First-principles data

According to PBEsol+DMFT, intermetallic MnNi₅Al (space group P4/mmm, no. 123) (remark: not the ground state) has a calculated band gap of 0.00 eV.
According to mBJ, the thallium titanium oxide Tl₂Ti₂O₇ (space group C2/m, no. 12) has a calculated minimum direct band gap of 3.323 eV.
At the PET-MAD-S 1.6 (machine-learned potential) level, the silver germanide Ag₅Ge (space group C2/m, no. 12) shows a heat of formation of 0.10 eV per atom.
According to SevenNet-0+D3(BJ) (machine-learned potential), Ga4AlAs2Sb3 (space group Imm2) has a heat of formation of -0.18 eV per atom.